{"formula": "V_O–H complex near the a-HfO2/a-In3GaZn2O8 interface", "case": "6.4 Å into the a-In3GaZn2O8 from interface 1", "xc": "HISS", "remark": "one site in one model; a lower structure may be missing; the passivant doesn't stay bonded at the defect; a nearby site is lower; a lower state of another sort isn't counted; not checked against measurements", "energy gain on capture of a free H atom (positive if bound), Fermi level at the a-In3GaZn2O8 valence band maximum [eV]": 5.27, "E_bind of H (isolated-atom reference, positive = stable against loss of the atom), E_F at mid-gap of amorphous In3GaZn2O8 [eV]": 3.68}
{"formula": "Sn on Ga's site with added H near the interface of amorphous SiO2 on amorphous InGaZnO4 (model 2)", "case": "6.3 Å into the amorphous InGaZnO4 from interface 1", "xc": "r²SCAN", "remark": "one site in one model; not checked against measurements", "energy gain on capture of a free H atom (positive if bound), Fermi level at the a-InGaZnO4 valence band maximum [eV]": 4.86, "E_bind of H (isolated-atom reference, positive = stable against loss of the atom), E_F at mid-gap of amorphous InGaZnO4 [eV]": 4.10, "binding energy of H relative to a free H atom (positive if bound), Fermi level at the CBM of amorphous InGaZnO4 [eV]": 3.35}
{"formula": "O dangling bond (backed by one Si) with added H near the interface of SiO2 on Si(110)", "case": "5.8 Å into the a-SiO2 from interface 1", "xc": "HSE06", "remark": "one site in one model; a lower structure may be missing; this method missed its lab check", "binding energy E_b referenced to an isolated H atom, positive for a bound state, with the defect charge unchanged at 0 [eV]": 5.47, "energy gained on binding a free hydrogen atom when the Fermi level lies at the valence band maximum of silicon [eV]": 5.06, "binding energy E_b with respect to a free H atom (E_F at Si mid-gap, E_b > 0 if bound) [eV]": 4.50, "dissociation energy to release a free H atom with the Fermi level at the CBM of Si (positive if bound) [eV]": 3.94}
{"formula": "an In vacancy with added H near the interface of amorphous Al2O3 on amorphous In3GaZn2O8", "case": "2.3 Å into the amorphous In3GaZn2O8 from interface 1", "xc": "HSE06", "remark": "one site in one model; includes a wider rearrangement of the stack; not checked against measurements", "binding energy E_b referenced to an isolated H atom, positive for a bound state, with the defect charge unchanged at -1 [eV]": 3.78}
{"formula": "defect complex of N_O and H near the interface of amorphous HfO2 on amorphous InGa3Zn2O8", "case": "6.4 Å into the a-InGa3Zn2O8 from interface 1", "xc": "HSE06", "remark": "one site in one model; includes a wider rearrangement of the stack; its depth differs with its charge; not checked against measurements", "energy gain on capture of a free H atom (positive if bound), Fermi level at the a-InGa3Zn2O8 valence band maximum [eV]": 5.59}
{"formula": "V_O–H complex near the a-HfO2/a-InGaZnO4 interface", "case": "1.0 Å into the a-InGaZnO4 from interface 1", "xc": "HISS", "remark": "one site in one model; the passivant doesn't stay bonded at the defect; includes a wider rearrangement of the stack; its depth differs with its charge; not checked against measurements", "binding energy E_b referenced to an isolated H atom, positive for a bound state, with the defect charge unchanged at +1 [eV]": 3.62}
{"formula": "defect complex of N_O and H near the interface of amorphous HfO2 on amorphous InGaZn4O7", "case": "2.7 Å into the a-InGaZn4O7 from interface 1", "xc": "r²SCAN", "remark": "one site in one model; not checked against measurements", "binding energy E_b referenced to an isolated H atom, positive for a bound state, with the defect charge unchanged at 0 [eV]": 4.13, "binding energy of H relative to a free H atom (positive if bound), Fermi level at the CBM of amorphous InGaZn4O7 [eV]": 3.98}
{"formula": "V_O–H complex near the a-Al2O3/a-InGaZnO4 interface", "case": "2.0 Å into the a-Al2O3 from interface 1", "xc": "HISS", "remark": "one site in one model; a lower structure may be missing; the passivant doesn't stay bonded at the defect; its depth differs with its charge; not checked against measurements", "binding energy E_b referenced to an isolated H atom, positive for a bound state, with the defect charge unchanged at +2 [eV]": 1.87}
{"formula": "V_O–H complex near the a-HfO2/a-In2O3 interface", "case": "1.0 Å into the a-HfO2 from interface 1", "xc": "HISS", "remark": "one site in one model; a lower structure may be missing; the passivant doesn't stay bonded at the defect; a nearby site is lower; a lower state of another sort isn't counted; its depth differs with its charge; not checked against measurements", "energy gain on capture of a free H atom (positive if bound), Fermi level at the a-In2O3 valence band maximum [eV]": 6.00, "E_bind of H (isolated-atom reference, positive = stable against loss of the atom), E_F at mid-gap of amorphous In2O3 [eV]": 4.52, "binding energy of H relative to a free H atom (positive if bound), Fermi level at the CBM of amorphous In2O3 [eV]": 3.04}
{"formula": "Mg_In-H complex near the amorphous Al2O3/bixbyite In2O3(001) interface", "case": "depth into In2O3 (bixbyite) from interface 1: 3.8 Å", "xc": "HSE06", "remark": "one site in one model; not checked against measurements", "binding energy E_b referenced to an isolated H atom, positive for a bound state, with the defect charge unchanged at 0 [eV]": 4.94, "H binding energy E_b (free-atom reference, positive if bound, E_F at bixbyite In2O3 midgap) [eV]": 4.38, "binding energy relative to an isolated H atom with the Fermi level at the conduction band minimum of bixbyite In2O3 (positive = bound) [eV]": 3.08}
{"formula": "complex of added H and an O dangling bond (two Al nearest neighbors) in the vicinity of the a-Al2O3/single-layer MoS2 interface", "case": "1.2 Å into the a-Al2O3 from interface 1", "xc": "HSE06+D3(BJ)", "remark": "one site in one model; a lower structure may be missing; not checked against measurements", "binding energy E_b referenced to an isolated H atom, positive for a bound state, with the defect charge unchanged at 0 [eV]": 5.54, "binding energy (positive if bound) relative to a free H atom (Fermi level at mid-gap of monolayer MoS2) [eV]": 4.79, "binding energy (positive if bound) relative to a free H atom (Fermi level at the CBM of monolayer MoS2) [eV]": 3.73}
{"formula": "N dangling bond (backed by three Ga) with added H near the interface of Al2SiO5 on GaN(0001)", "case": "Al2SiO5/GaN interface 2, nitrogen-polar (000-1) orientation of the GaN, 1.2 Å into the GaN", "xc": "r²SCAN", "remark": "one site in one model; a lower structure may be missing; not checked against measurements", "binding energy E_b referenced to an isolated H atom, positive for a bound state, with the defect charge unchanged at +1 [eV]": 4.79, "binding energy E_b referenced to an isolated H atom, positive for a bound state, with the defect charge unchanged at 0 [eV]": 4.79, "binding energy relative to an isolated H atom (positive if bound) with the Fermi level at the valence band maximum of GaN [eV]": 4.79, "BE w.r.t. free H atom (positive = bound, midgap E_F in GaN) [eV]": 4.75, "binding energy relative to an isolated H atom with the Fermi level at the conduction band minimum of GaN (positive = bound) [eV]": 3.56}
{"formula": "an N dangling bond (backed by three Ga) with added H near the interface of SiO2 on the polar faces of Al0.25Ga0.75N", "case": "1.1 Å into the Al0.25Ga0.75N from interface 2, the N face, (000-1), of Al0.25Ga0.75N against SiO2", "xc": "HISS", "remark": "one site in one model; a lower structure may be missing; not checked against measurements", "binding energy E_b referenced to an isolated H atom, positive for a bound state, with the defect charge unchanged at 0 [eV]": 4.68, "BE w.r.t. free H atom (positive = bound, midgap E_F in Al0.25Ga0.75N) [eV]": 4.68, "binding energy relative to an isolated H atom with the Fermi level at the conduction band minimum of Al0.25Ga0.75N (positive = bound) [eV]": 2.47}
{"formula": "Si dangling bond (backed by three N) with added H near the interface of SiO2 on Si3N4", "case": "6.8 Å into the a-Si3N4 from interface 1", "xc": "HSE06", "remark": "one site in one model; a lower structure may be missing; not checked against measurements", "energy gain on capture of a free H atom (positive if bound), Fermi level at the a-Si3N4 valence band maximum [eV]": 0.12, "E_bind of H (isolated-atom reference, positive = stable against loss of the atom), E_F at mid-gap of amorphous Si3N4 [eV]": 2.34, "binding energy of H relative to a free H atom (positive if bound), Fermi level at the CBM of amorphous Si3N4 [eV]": 2.60}
{"formula": "Si dangling bond (backed by three C) with added H near the interface of nitrided SiO2 on the polar faces of 4H-SiC", "case": "0.7 Å into the 4H-SiC from interface 1, the Si face, (0001), of 4H-SiC against nitrided SiO2", "xc": "HSE06", "remark": "one site in one model; a lower structure may be missing; this method missed its lab check", "binding energy E_b referenced to an isolated H atom, positive for a bound state, with the defect charge unchanged at 0 [eV]": 3.85, "binding energy relative to an isolated H atom (positive if bound) with the Fermi level at the 4H-SiC valence band maximum [eV]": 2.32, "energy cost of removing the bound H as a free atom with E_F at mid-gap of 4H-SiC [eV]": 3.85, "H binding energy relative to the gas-phase atom (positive when bound, electron chemical potential at the 4H-SiC CBM) [eV]": 3.55}
{"formula": "V_O–H complex near the a-Al2O3/a-InGa3Zn2O8 interface", "case": "2.6 Å into the a-InGa3Zn2O8 from interface 1", "xc": "HSE06", "remark": "one site in one model; includes a wider rearrangement of the stack; a lower structure may be missing; the passivant doesn't stay bonded at the defect; not checked against measurements", "binding energy E_b referenced to an isolated H atom, positive for a bound state, with the defect charge unchanged at +2 [eV]": 1.71, "energy gain on capture of a free H atom (positive if bound), Fermi level at the a-InGa3Zn2O8 valence band maximum [eV]": 5.23, "E_bind of H (isolated-atom reference, positive = stable against loss of the atom), E_F at mid-gap of amorphous InGa3Zn2O8 [eV]": 3.79}